DFT results

We ran r2SCAN ΔSCF on r2SCAN+rVV10 geometries on an O atom (bonded to C; one of 2 alike) of intact adsorbed CoCp(CO)2 on bare TiN(100) (coverage 0.86 per nm²) (remark: its lab check passed, but had no case like this; partly dissociated, with a bond stretched by over 18%) and found that its O 1s binding energy (referenced to the Fermi level, calibrated to one measured line) is 532.25 eV.
We ran r2SCAN+rVV10 on polar Pca2₁ orthorhombic ZrO₂ ((001) layer, +3% biaxial strain, lowest polarization-inversion path found with no constraint on the path, 32 formula units) (remark: not checked against measurements; the path passes a structure below both polar states; its saddle is one of uniform reversal) and found that its energy barrier for polarization reversal is 10.0 meV per formula unit.
We ran RPBE//r2SCAN+rVV10 on the etch step (*Ge)2(*SiH)SiF + HF(g) + H2O(g) → (*Ge)2SiF2 + *SiH2 + H2O(g) (HF breaking the Si-Si dimer bond, with H2O as the proton's relay; Ge in place of two of the site's Si neighbours) on dimer-reconstructed Si(100)-(2×1) surface with each dimer atom capped by one H (periodic surface cell, 1.18 nm² in area) (remark: r2SCAN+rVV10 missed its lab check on barriers) and found that its Ea from the adsorbed state is 1.45 eV, its energy of the TS referenced to the separated reactants is 1.15 eV and its reverse activation energy from the adsorbed products is 2.05 eV.
We ran r2SCAN meta-GGA on nitrogen incorporated in place of oxygen in an amorphous In-Zn-O network (In-to-Zn ratio of 2 to 1) (O site, originally CN = 4 with r(O–In) = 2.07, 2.15, 2.23, 2.52 Å) (remark: a learned potential made the glass; not checked against measurements, and a related check on crystals missed; one site in one model) and found that its reaction energy for filling the oxygen vacancy with ½N₂ (charge state 0 → -1, Fermi level at the CBM, negative if favorable) is 1.45 eV and its reaction energy for filling the oxygen vacancy with ½N₂ (charge state +2 → -1, Fermi level at the CBM, negative if favorable) is 1.55 eV.
When the gas-phase reaction between ZrF₄ and atomic H yielding ZrF₃ and HF by abstraction is calculated with CCSD(T)//ωB97X-D3(BJ) (remark: the same calculation in ωB97M-V missed its lab check on transition metals' reaction enthalpies), the ΔrH(298 K) is 86.9 kJ mol⁻¹.
We ran r2SCAN meta-GGA on an O atom (bonded to 1 In and 2 Ga; to 1 In and 3 Ga without the defect; 3.46 Å from the defect) at an O vacancy (charge 0; the missing O was bonded to 3 In and 1 Zn; nearest metals In at 1.4 Å, In at 2.0 Å, In at 2.7 Å, Zn at 2.7 Å and Ga at 3.1 Å) in amorphous InGaZnO4 (cooled at 3 K/ps) (remark: such values missed their lab check; a learned potential made the glass; it may ionize in a larger cell) and found that its NQCC C_Q for ¹⁷O is 5.03 MHz and its asymmetry ηQ of the quadrupole coupling tensor is 0.49.
When Mo(NH₃)(CO)₂* decomposition to Mo(NH₂)(CO)₂* + H* over Mo/N-terminated β-Mo₂N(001) is calculated with harmonic transition-state theory on optB88-vdW//rev-vdW-DF2 (remark: the same calculation in rev-vdW-DF2 missed its lab check on barriers; the surface itself rearranges), the base-10 logarithm of the forward reaction rate constant in s⁻¹ at 200 °C is 1.5, the base-10 logarithm of the forward reaction rate constant in s⁻¹ at 300 °C is 3.2, the base-10 logarithm of the forward reaction rate constant in s⁻¹ at 400 °C is 4.4 and the lg(k_rev/s⁻¹) at 300 °C, site-normalised, unit coverages is -1.9.
We ran r2SCAN meta-GGA on a freestanding [110]-oriented nanowire, 0.47 nm in diameter, of nickel disilicide (NiSi₂) [Fm-3m] (Ni₂Si₃ per period, 5 atoms in total) (remark: this method missed its lab check on elements' work functions; magnetic here, unlike the bulk, perhaps spuriously) and found that its WF is 4.58 eV.